rSCAN predicts that tetragonal Al6BaPt [P4/mmm] has a DOS near EF (about ±0.2 eV) of 0.276 states/eV per atom.
rev-vdW-DF2 predicts that orthorhombic Cu2Ti [Cmcm] has a calculated band gap Eg of 0.00 eV.